Calculated properties

Calculations on Fe dissolved in CuAl2 in I4/mcm (chemical-potential range limited by precipitation of the pure elements or by vacancies forming spontaneously, without other compounds as competing phases) with PBEsol on r2SCAN geometries (remark: the same calculation in r2SCAN missed its lab check; this route is in doubt) yield a Cu-rich equilibrium activation enthalpy of diffusion via V_Al, with its most stable site as the zero of energy of 2.97 eV and an Al-rich equilibrium activation enthalpy of diffusion via V_Al, with its most stable site as the zero of energy of 4.02 eV.

Calculations on La dissolved in Al3Sc in Pm-3m (chemical-potential range limited by precipitation of the pure elements or by vacancies forming spontaneously, without other compounds as competing phases) with optB86b-vdW on r2SCAN geometries (remark: the same calculation in r2SCAN missed its lab check) yield an Al-rich equilibrium activation enthalpy of diffusion via V_Al, with its most stable site as the zero of energy of 5.74 eV and a Sc-rich equilibrium activation enthalpy of diffusion via V_Al, with its most stable site as the zero of energy of 2.54 eV.